Computed values

LAK with a full core hole on r²SCAN geometries predicts that an O atom (neighbours Ga at 1.85 Å (which has 4 O), Zn at 2.11 Å (4 O), Zn at 2.14 Å (4 O), In at 2.17 Å (6 O)) in a-InGaZnO4 (quenched, defect-free, sample ID 2, 1 eV broadening applied, energy calibrant: measured ZnO peak) (remark: such values missed their lab check; a learned potential made the glass) has a leading-edge position of the O K-edge XAS at σ_abs = 0.25 Mb of 532.59 eV, an O K-edge XAS centroid (528–548 eV) of 538.10 eV, a location of the 1st of 2 maxima in the O K-edge absorption cross-section of 534.3 eV and an energy of the 2nd of 2 peaks in the O K-edge XANES of 538.0 eV.